Computed values

When SbSe2 [C2/m] (under biaxial strain of +3% in the (001) plane, other dimensions fixed) is calculated with r²SCAN50, the computed band gap E_g is 3.3 eV.

We ran EV93 on HfTaNb2S8 [C2/m] (+3% (100) biaxial strain) and found that its computed band gap E_g is 0.0 eV.

We ran WC on Sr3Mg2Ag2As4 [P-3m1] (remark: doubtful: the gap is so narrow that the bands may be crossed or inverted) and found that its computed band gap E_g is 0.1 eV.

When CsBiCl6 [R-3m] is calculated with HSEsol, the computed band gap E_g is 1.8 eV.

When V4CoNi3Si4 [Pmm2] (at 8 GPa) is calculated with HISS, the computed band gap E_g is 0.0 eV.

We ran HSE06 on Sr2Ca2Si3GeN4 [Pm] and found that its computed band gap E_g is 0.0 eV.

When FeCu3C6N6 [P-31m] is calculated with PBEsol, the computed band gap E_g is 0.0 eV.

When AgAlGeO4 [I-4] (under biaxial strain of +2.4% in the (001) plane, other dimensions fixed) is calculated with HSE06, the computed band gap E_g is 2.4 eV.